DFT results

Crystal; Symmetry; System; Theory; Remark; Result
ScInTe3; Cmc2_1, orthorhombic; (010) facet; the study of adsorption in HSE06+D4 (starting from r2SCAN's structures); at this coverage; ΔE_ads of H (HSE06-D4) 1.26 eV
Mg4Rh7As6; Im-3m, cubic; (111) facet; the study of adsorption in HSE06+D4 (starting from r2SCAN's structures); on one of two sides that nearly tie; "ΔE_ads of H (HSE06-D4) -0.58 eV; ΔE_ads(CO) at the HSE06-D4 level -1.65 eV; difference in adsorption energies (H minus CO) at the HSE06-D4 level 1.07 eV"
SrHfP2; R-3m, rhombohedral; (10-14) facet; the study of adsorption in HSE06+D4 (starting from r2SCAN's structures); -; ΔE_ads of H (HSE06-D4) 0.04 eV
CuBeGaSe3; C222_1, orthorhombic; (310) facet, slab: large; the study of adsorption in HSE06+D4 (starting from r2SCAN's structures); at this coverage; ΔE_ads of H (HSE06-D4) 0.69 eV
Rh3ZnAl2; P4/mmm, tetragonal; (001) facet; the study of adsorption in HSE06+D4 (starting from r2SCAN's structures); -; "ΔE_ads of H (HSE06-D4) -0.70 eV; ΔE_ads(CO) at the HSE06-D4 level -2.36 eV; difference in adsorption energies (H minus CO) at the HSE06-D4 level 1.66 eV"
Ta2WRe; Fm-3m; (110) surface; the study of adsorption in HSE06+D4 (starting from r2SCAN's structures); -; ΔE_ads of H (HSE06-D4) -1.27 eV
TiWP2; Imm2, orthorhombic; (001) facet; the study of adsorption in HSE06+D4 (starting from r2SCAN's structures); -; ΔE_ads of H (HSE06-D4) -1.30 eV
Pd6S; P-31c, trigonal; (0001) facet; the study of adsorption in HSE06+D4 (starting from r2SCAN's structures); -; "ΔE_ads of H (HSE06-D4) -1.04 eV; ΔE_ads of S (HSE06-D4) -1.90 eV; ΔE_H* − ΔE_S* at the HSE06-D4 level 0.86 eV"
HfZr2C3; P-3m1, trigonal; (10-12) facet; the study of adsorption in HSE06+D4 (starting from r2SCAN's structures); -; "ΔE_ads of H (HSE06-D4) -0.80 eV; ΔE_ads(OH) at the HSE06-D4 level 0.03 eV; difference in adsorption energies (H minus OH) at the HSE06-D4 level -0.83 eV"
Co2GaGe2; P-3m1, trigonal; (0001) facet; the study of adsorption in HSE06+D4 (starting from r2SCAN's structures); -; "ΔE_ads of H (HSE06-D4) -0.14 eV; ΔE_ads(CO) at the HSE06-D4 level -1.54 eV; difference in adsorption energies (H minus CO) at the HSE06-D4 level 1.40 eV"
cesium hexafluorohafnate; P-3m1, trigonal; (0001) facet; the study of adsorption in HSE06+D4 (starting from r2SCAN+rVV10's structures); -; ΔE_ads of H (HSE06-D4) 2.23 eV
epsilon-tantalum nitride; P-62m, hexagonal; (10-11) facet; the study of adsorption in HSE06+D4 (starting from r2SCAN's structures); -; ΔE_ads of H (HSE06-D4) -1.12 eV
Ruddlesden–Popper Ba3Sn2O7; -; (001) facet; the study of adsorption in HSE06+D4 (starting from r2SCAN's structures); at this coverage; ΔE_ads of H (HSE06-D4) 0.815 eV
wurtzite-stannite Cu2MgSiSe4; -; (010) facet; the study of adsorption in HSE06+D4 (starting from r2SCAN's structures); -; ΔE_ads of H (HSE06-D4) 1.48 eV
LiHf3N4; I4/mmm, tetragonal; (001) facet; the study of adsorption in HSE06+D4 (starting from r2SCAN's structures); -; ΔE_ads of H (HSE06-D4) -0.482 eV
Zr2CuSb3; P-4m2, tetragonal; (001) facet; the study of adsorption in HSE06+D4 (starting from r2SCAN's structures); -; ΔE_ads of H (HSE06-D4) -0.25 eV
Na2GeSe3; P2_1/c, monoclinic; (100) facet; the study of adsorption in HSE06+D4 (starting from r2SCAN+rVV10's structures); -; ΔE_ads of H (HSE06-D4) 1.14 eV
La3MnGaSe7; P63; (10-10) surface; the study of adsorption in HSE06+D4 (starting from r2SCAN+rVV10's structures); -; ΔE_ads of H (HSE06-D4) 0.56 eV
Hf2ZrC2; R-3m; (0001) surface; the study of adsorption in HSE06+D4 (starting from r2SCAN's structures); -; ΔE_ads of H (HSE06-D4) -1.68 eV
TiIr3Al2; P-3m1, trigonal; (11-20) facet; the study of adsorption in HSE06+D4 (starting from r2SCAN's structures); -; "ΔE_ads of H (HSE06-D4) -1.04 eV; ΔE_ads of S (HSE06-D4) -2.671 eV; ΔE_H* − ΔE_S* at the HSE06-D4 level 1.63 eV"
ScZrGe4; Amm2; (001) surface; the study of adsorption in HSE06+D4 (starting from r2SCAN's structures); -; "ΔE_ads of H (HSE06-D4) -0.17 eV; ΔE_ads of S (HSE06-D4) -1.64 eV; ΔE_H* − ΔE_S* at the HSE06-D4 level 1.47 eV"
Cu2PSe3; Imm2; (101) surface; the study of adsorption in HSE06+D4 (starting from r2SCAN's structures); -; ΔE_ads of H (HSE06-D4) -0.84 eV
Zr6N5; C2/m, monoclinic; (131) facet; the study of adsorption in HSE06+D4 (starting from r2SCAN's structures); -; "ΔE_ads of H (HSE06-D4) -0.74 eV; ΔE_ads of Cl (HSE06-D4) -2.57 eV; ΔE_H* − ΔE_Cl* at the HSE06-D4 level 1.82 eV"
CuThSe; P4/nmm, tetragonal; (001) facet; the study of adsorption in HSE06+D4 (starting from r2SCAN's structures); -; ΔE_ads of H (HSE06-D4) -0.51 eV